First-principles data

We ran DFT-HSE06 on Sc5Co4Sn (P4/mmm) (remark: doubtful: it relaxed to a cell whose proportions differ from the given one's by over 8%) and found that its computed energy gap is 0.0 eV. We ran DFT (LDA) on RuCoNiAl3 (P-3m1) (P-3m1-ordered, unlike-pair fraction 0%) (remark: doubtful: it includes the strain energy of another functional's geometry) and found that its ΔHf is -0.7 eV atom⁻¹. We ran DFT-HSE06 on Fe3As (P63/mmc) and found that its mean density of states in a window of roughly ±0.2 eV centred on EF is 0.299 states/eV per atom, its spin polarisation in the vicinity of the Fermi level is -27.94 %, its maximum atom-resolved spin moment is 3.060 μ_B and its energy difference ΔE with respect to the Pm-3m phase is 69.62 meV per atom. We ran DFT-HSE06 on MoCr7 (I4/mmm) (P = 6 GPa) and found that its computed energy gap is 0.0 eV.